First-principles data

Task: estimate the r²SCAN result for an O atom (bonded to 1 In, 1 Ga and 1 Zn; 3.86 Å from the defect) at interstitial H (charge -1; as H on metal; nearest metals In at 1.9 Å, In at 2.2 Å, Ga at 2.6 Å, Ga at 2.6 Å and Zn at 2.8 Å) in amorphous InGaZnO4 (remark: such values missed their lab check; a learned potential made the glass; usually not the lowest form at this charge).
Answer: oxygen-17 quadrupolar coupling C_Q 4.19 MHz and EFG asymmetry parameter η 0.47

Task: estimate the LAK on r2SCAN geometries result for an O atom (of a hydroxyl; neighbours Ga at 1.85 Å (which has 4 O), Ga at 2.10 Å (5 O); H at 0.978 Å; 0.98 Å from the defect) at interstitial H (charge -1; as a hydroxyl; nearest metals Ga at 2.4 Å, Ga at 2.6 Å, Ga at 2.7 Å, Ga at 2.8 Å and Ga at 2.9 Å) in amorphous Ga2O3 (remark: such values missed their lab check; a learned potential made the glass; metals trap two of the electrons, and in HSE06 such forms are almost never as stable as charge +1; includes a lasting rearrangement of the glass; the sign means little, as η is near 1).
Answer: oxygen-17 quadrupolar coupling C_Q -5.58 MHz and EFG asymmetry parameter η 0.82

Q: What does LAK on r2SCAN geometries give for an O atom (bonded to 2 In, 1 Ga and 1 Zn; 3.51 Å from the defect) at interstitial H (charge -1; as H on metal; nearest metals In at 1.7 Å, Zn at 1.9 Å, Ga at 2.3 Å, Ga at 2.9 Å and In at 3.3 Å) in amorphous phase of In-Ga-Zn-O with 1:3:2 cation stoichiometry (remark: such values missed their lab check; a learned potential made the glass; usually not the lowest form at this charge)?
A: The oxygen-17 quadrupolar coupling C_Q is -2.67 MHz.

Q: What does LAK on r2SCAN geometries give for an O atom (of a hydroxyl; neighbours Zn at 1.95 Å (which has 4 O), In at 2.21 Å (6 O), In at 2.21 Å (5 O); H at 1.060 Å; 1.06 Å from the defect) at interstitial H (charge -1; as a hydroxyl; nearest metals Zn at 2.2 Å, In at 2.4 Å, Zn at 2.5 Å, In at 2.6 Å and Zn at 2.6 Å) in amorphous oxide of In and Zn in the atomic ratio 1:3 (remark: such values missed their lab check; a learned potential made the glass; it may ionize in a larger cell; metals trap two of the electrons, and in HSE06 such forms are almost never as stable as charge +1; includes a lasting rearrangement of the glass; the sign means little, as η is near 1)?
A: The oxygen-17 quadrupolar coupling C_Q is -2.06 MHz and the EFG asymmetry parameter η is 0.90.

Task: estimate the r2SCAN with semicore states result for an O atom (bonded to 3 In at 2.00 to 2.10 Å) in amorphous In-Ga-Zn oxide (In:Ga:Zn = 2:2:1) (defect-free, quenched sample 1) (remark: such values missed their lab check; a learned potential made the glass).
Answer: oxygen-17 quadrupolar coupling C_Q 4.46 MHz

Q: What does r²SCAN give for an O atom (bonded to 4 In; 3.38 Å from the defect) at an O vacancy holding one H (charge +1; as H on metal; the missing O was bonded to 4 In; nearest metals In at 2.0 Å, In at 2.3 Å, In at 2.6 Å, In at 2.7 Å and Ga at 3.4 Å) in amorphous phase of In-Ga-Zn-O with 10:1:1 cation stoichiometry (remark: such values missed their lab check; a learned potential made the glass)?
A: The oxygen-17 quadrupolar coupling C_Q is 3.28 MHz and the EFG asymmetry parameter η is 0.73.

Q: What does LAK on r2SCAN geometries give for an O atom (bonded to 2 In and 1 Zn at 1.95 to 2.07 Å) in amorphous phase of In-Ga-Zn-O with 5:1:6 cation stoichiometry (pristine structure from quench run 1) (remark: such values missed their lab check; a learned potential made the glass)?
A: The oxygen-17 quadrupolar coupling C_Q is 3.52 MHz.